First-principles data

With optB88-vdW, we obtain for Hf₂TiGeO₈ in P2 an excess enthalpy over a mechanical mixture of P2/c HfTiO₄ and P2/c HfGeO₄ of -2.248 meV per atom.